Task: estimate the r²SCAN+U result for tetragonal RbCuF₃ (rubidium copper trifluoride) in I4/mcm, No. 140.
Answer: formation energy -2.41 eV/atom

Q: What does r2SCAN meta-GGA give for tetragonal Ta-Nb-In compound TaNb₂In in P4/mmm, No. 123?
A: The formation energy is -0.07 eV/atom.